Calculated properties

When Sr2MnAs2 in Ibam is calculated with DFT-r2SCAN, the energy of formation is -1.2 eV per atom.

We ran r²SCAN+rVV10 on a (0001) slab of Li4Mg in R-3m and found that its surface energy is 0.6 J/m².

We ran DFT-r2SCAN on TiAuAl in P63/mmc and found that its net moment is 0.0 μB per atom.

When AgIrTe4 in P2/m is calculated with DFT-r2SCAN, the density is 8.20 g/cm³, the energy above competing phases is 35 meV/atom, the cohesive energy is 3.37 eV/atom and the states at Fermi level is 0.25 per eV per atom.

We ran DFT-r2SCAN on PmCu3 in P63/mmc and found that its energy of formation is -0.1 eV per atom.

When BiIn7V8O28 in C2 is calculated with DFT-r2SCAN, the theoretical band gap is 0.3 eV.

When ErSF in P4/nmm is calculated with the study of doping limits (r²SCAN+rVV10, against HSE06's band edges), the n-type doping limit below the conduction-band bottom is -1.31 eV, the p-type doping limit above the valence-band top is -0.07 eV and the higher doping limit is -0.07 eV.

We ran DFT-HSE06 on Be4TeO7 in F-43m and found that its complexity factor of the electrons in HSE06 is 1, its electron mass in HSE06, in the lightest direction is 0.35 mₑ, its electron mass in HSE06, in the heaviest direction is 0.35 mₑ, its assured complexity factor of the electrons in HSE06 is 1 and its assured density-of-states mass of the electrons in HSE06 is 0.34 mₑ.

When Cs4MgBr6 in R-3c is calculated with DFT-r2SCAN, the electronic permittivity by r2SCAN is 2.74.

When a (100) slab of LiSiBO4 in I-4 is calculated with r²SCAN+rVV10, the ionization potential is 7.7 eV.

When Ba4Ta2O9 in P321 (ion: Cu, by: interstitial, directions: 1) is calculated with HSE06 (on a learned potential's structures, which DFT didn't relax again where its forces were small, with any size correction from that potential's own relaxations, and in HSE06's lattice), the migration barrier for interstitial Cu along the easiest path, by HSE06 is 1.505 eV.

When Zr3InN in Cmcm is calculated with DFT-r2SCAN, the shear modulus is 79 GPa and the Young's modulus is 197 GPa.

When Gd3CuO6 in P-1 is calculated with r²SCAN+rVV10, the bulk modulus is 138 GPa.

When TiZn4 in Imma is calculated with DFT-PBEsol, the shear modulus is 49 GPa and the Young's modulus is 128 GPa.

We ran the study of a defect (r²SCAN+rVV10, against HSE06's band edges) on Fe(Al) in ordered In0.875Al0.125Sb in F-43m and found that its defect's formation energy in mid-gap, under the growth that favours it is 1.31 eV and its defect's formation energy in mid-gap on its cheapest site, under the growth that favours it is 1.31 eV.

We ran DFT-r2SCAN on NaIrGe in Pnma and found that its shear modulus is 39 GPa and its Young's modulus is 106 GPa.